Calculated properties

Q: What does MS2 give for neutral molybdenum on the tungsten site in hexagonal ordered W0.5Mo0.5Se2 (space group P-6m2) (relative to the pure elements, supercell of 24 atoms) (remark: doubtful: it includes the strain energy of another functional's geometry)?
A: The formation enthalpy is -0.42 eV.

Q: What does GGA-PBE give for the (100) surface of CsGaS2-mC16 (space group C2/c) (10.7 Å film)?
A: The E_vac − E_VBM is 4.98 eV.